First-principles data

Formula, Case, Method, Remark, Result
adsorbate-free Ir(111), "Si atom (bonded to H and 3 Cl, and to Ir of the surface) of intact adsorbed SiHCl3, θ = 0.98 nm⁻²", PBEsol ΔSCF on r²SCAN+rVV10 geometries, "not checked against measurements; partly dissociated, with a bond stretched by over 18%; at best metastable, as a reacted form is lower", ΔBE(Si 2p3/2) vs. Si bonded to H and 3 Cl in SiHCl3(g) (adsorbate-free surface work function added) -2.81 eV
bare C54-TiSi2(001), "Si atom (bonded to 3 H and N, and to Si and Ti of the surface) of intact adsorbed trisilylamine, coverage 0.64 per nm²", r²SCAN ΔSCF on r²SCAN+rVV10 geometries, "not checked against measurements; the thin slab distorts; the surface is metastable, as it has a lower form; at best metastable, as a reacted form is lower; a bond of the surface opens", "ΔBE(Si 2p3/2) vs. Si bonded to 3 H and N in SiH3(NSi2H6)(g) (adsorbate-free surface work function added) -2.80 eV; initial-state part of the Si 2p3/2 shift (relative to Si bonded to 3 H and N in gaseous SiH3(NSi2H6), after adding the adsorbate-free surface's work function) 0.34 eV; final-state (screening) part of the Si 2p3/2 shift (relative to Si bonded to 3 H and N in gaseous SiH3(NSi2H6), after adding the adsorbate-free surface's work function) -3.14 eV"
OH-terminated amorphous InGaZnO4 (6.9 OH nm⁻²), "Si atom (bonded to 3 Cl and Si) of intact adsorbed Si2Cl6, θ = 0.86 nm⁻²", r²SCAN ΔSCF on r²SCAN+rVV10 geometries, "not checked against measurements; one small patch, and a learned potential made the glass; the surface is metastable, as it has a lower form; at best metastable, as a reacted form is lower; a bond of the surface opens", "Si 2p3/2 core-electron binding energy shift (ΔCEBE) relative to Si bound to 3 Cl and Si in an isolated Si2Cl6 molecule -2.03 eV; Si 2p3/2 chemical shift in the initial-state approximation, referenced to silicon bonded to 3 Cl and one Si in the free Si2Cl6 molecule -0.96 eV; Si 2p3/2 final-state shift vs. Si with 3 Cl and one Si as nearest neighbors in Si2Cl6 vapor -1.07 eV"
"clean, distorted cubic TaN(100) surface", "Si atom (in C3H10NSi; bonded to N and 3 C) of reacted SiMe3(NHSiMe3) (split into C3H10NSi (on Ta) and C3H9Si (on Ta)), θ = 0.65 nm⁻²", RPBE ΔSCF on r²SCAN+rVV10 geometries, "not checked against measurements; the thin slab distorts; the surface is metastable, as it has a lower form; the slab is probably too thin, so it may be 0.4 eV off; other products may be lower", "core-level Si 2p3/2 binding-energy shift (relative to Si bonded to N and 3 C in gaseous SiMe3(NHSiMe3), after adding the adsorbate-free surface's work function) -1.54 eV"
amorphous SiO2 with 4.1 OH per nm², "Si atom (bonded to 2 F, and to O of the surface) of intact adsorbed SiF2, coverage 0.69 per nm²", PBEsol ΔSCF on r²SCAN+rVV10 geometries, "not checked against measurements; one small patch, and a learned potential made the glass; the surface is metastable, as it has a lower form; at best metastable, as a reacted form is lower", silicon 2p3/2 core-electron binding energy shift (ΔCEBE) from Si bonded to 2 F in gaseous SiF2 -2.28 eV
bare AlN(10-10), "Si atom (in SiH3; bonded to 3 H, and to N of the surface) of reacted SiH4 (split into SiH3 (on N) and H (on Al)), coverage 1.08 per nm²", r²SCAN ΔSCF on r²SCAN+rVV10 geometries, not checked against measurements; other products may be lower, silicon 2p3/2 core-electron binding energy shift (ΔCEBE) from Si bonded to 4 H in gaseous SiH4 -0.80 eV; initial-state contribution to the Si 2p3/2 core-level shift relative to Si bonded to 4 H in gas-phase SiH4 1.05 eV; final-state contribution to the Si 2p3/2 core-level shift relative to Si bonded to 4 H in gas-phase SiH4 -1.85 eV
bare RuAl(110), "Si atom (bonded to O and 3 C) of intact adsorbed SiMe3(OMe), coverage 1.00 per nm²", PBEsol ΔSCF on r²SCAN+rVV10 geometries, "not checked against measurements; at best metastable, as a reacted form is lower; the hole is probably overscreened in this small cell", "core-level Si 2p3/2 binding-energy shift (relative to Si bonded to O and 3 C in gaseous SiMe3(OMe), after adding the adsorbate-free surface's work function) -0.12 eV"
adsorbate-free Ru(0001), "Si atom (bonded to 3 Ru of the surface) of intact adsorbed SiH3, θ = 0.99 nm⁻²", RPBE ΔSCF on r²SCAN+rVV10 geometries, "not checked against measurements; at best metastable, as a reacted form is lower", "Si 2p3/2 binding energy shift relative to Si bonded to 4 H in gas-phase SiH4, with the work function of the adsorbate-free surface added -3.06 eV"
"Si(100)-(2×1), with one H on each dimer atom", "Si atom (in C5H13O2Si; bonded to 2 O and C, and to Si of the surface) of the adsorbed product of the step Si-H* + Si(nPr)(OMe)3 → Si-Si(nPr)(OMe)2* + MeOH, coverage 0.85 per nm²", PBEsol ΔSCF on r²SCAN+rVV10 geometries, not checked against measurements; the product may have lower forms, core-level Si 2p3/2 binding-energy shift (relative to Si bonded to 3 O and C in gaseous Si(nPr)(OMe)3) -1.58 eV
OH-terminated amorphous HfO2 (6.7 OH nm⁻²), "Si atom (bonded to H and 3 C) of intact adsorbed SiHMe3, θ = 0.84 nm⁻²", HSE06 ΔSCF on r²SCAN+rVV10 geometries, "not checked against measurements; one small patch, and a learned potential made the glass", core-level Si 2p3/2 binding-energy shift (relative to Si bonded to H and 3 C in gaseous SiHMe3) -0.54 eV
(0001) surface of β-Si3N4 with NH2 and NH coverages of 6.0 and 6.0 nm⁻², "Si atom (in H4NSi; bonded to 2 H and N, and to N of the surface) of the adsorbed product of the step N-SiH2I* + NH3 → N-SiH2(NH2)* + HI (earlier: SiH2I2 binds at N-H and loses I as HI), θ = 0.67 nm⁻²", PBEsol ΔSCF on r²SCAN+rVV10 geometries, not checked against measurements; the product may have lower forms, Si 2p3/2 binding energy shift with respect to Si bound to 2 H and 2 I atoms in gaseous SiH2I2 -2.68 eV
"clean NiSi(010) (Pnma setting, b the shortest axis)", "Si atom (in C3H9Si; bonded to 3 C, and to Si of the surface) of reacted SiMe3F (split into C3H9Si (on Si) and F (on Si)), θ = 0.89 nm⁻²", r²SCAN ΔSCF on r²SCAN+rVV10 geometries, "not checked against measurements; the thin slab distorts; the surface is metastable, as it has a lower form; other products may be lower", "core-level Si 2p3/2 binding-energy shift (relative to Si bonded to F and 3 C in gaseous SiMe3F, after adding the adsorbate-free surface's work function) -2.88 eV; initial-state part of the Si 2p3/2 shift (relative to Si bonded to F and 3 C in gaseous SiMe3F, after adding the adsorbate-free surface's work function) -0.11 eV; final-state (screening) part of the Si 2p3/2 shift (relative to Si bonded to F and 3 C in gaseous SiMe3F, after adding the adsorbate-free surface's work function) -2.77 eV"
bare CoSi2(111) slab whose topmost trilayer is Si–Co–Si, "Si atom (in F3Si; bonded to 3 F, and to Co of the surface) of reacted SiF4 (split into F3Si (on Co) and F (on Si)), θ = 0.91 nm⁻²", r²SCAN ΔSCF on r²SCAN+rVV10 geometries, not checked against measurements; other products may be lower, "Si 2p3/2 binding energy shift relative to Si bonded to 4 F in gas-phase SiF4, with the work function of the adsorbate-free surface added -5.14 eV; initial-state (IS) shift of the Si 2p3/2 core-electron binding energy from that of Si attached to 4 F in gaseous SiF4, corrected by adding the adsorbate-free surface's work function -1.44 eV; screening contribution to the Si 2p3/2 binding energy shift with respect to Si bound to 4 F in gaseous SiF4, with the work function of the adsorbate-free surface added -3.70 eV"
"Mo(110), with half a layer of O in threefold hollows (2×1)", "Si atom (bonded to 3 H, and to 2 Mo of the surface) of intact adsorbed Si2H6, coverage 0.89 per nm²", r²SCAN ΔSCF on r²SCAN+rVV10 geometries, "not checked against measurements; partly dissociated, with a bond stretched by over 18%", "Si 2p3/2 core-level shift (CLS) referenced to Si with 3 H and one Si as neighbors in the free Si2H6 molecule, with the surface's pre-adsorption work function added -2.10 eV; initial-state contribution to the Si 2p3/2 core-level shift relative to Si bonded to 3 H and Si in gas-phase Si2H6 (work function of the adsorbate-free surface added) 0.88 eV; final-state contribution to the Si 2p3/2 core-level shift relative to Si bonded to 3 H and Si in gas-phase Si2H6 after adding the work function of the adsorbate-free surface -2.98 eV"
adsorbate-free Cu(111), "Si atom (in ClH2Si; bonded to 2 H and Cl, and to 3 Cu of the surface) of the adsorbed product of the step SiH2Cl2 → SiH2Cl* + Cl*, θ = 1.14 nm⁻²", RPBE ΔSCF on r²SCAN+rVV10 geometries, not checked against measurements; the product may have lower forms, "Si 2p3/2 CLS (reference: Si bonded to 2 H and 2 Cl in SiH2Cl2 gas, adsorbate-free surface WF added) -3.81 eV"
hydroxylated anatase TiO2(001) at a terminal OH coverage of 4.7 nm⁻², "Si atom (in C5H16NSi, which has no bond to the surface; bonded to 3 C and N) of reacted SiMe3(NMe2) (turned into C5H16NSi (with H from the slab, with no bond to the surface)), θ = 0.78 nm⁻²", HSE06 ΔSCF on r²SCAN+rVV10 geometries, not checked against measurements; the real surface's full reconstruction is left out; other products may be lower, Si 2p3/2 BE shift relative to gas-phase TMSDMA (Si bonded to N and 3 C) 1.55 eV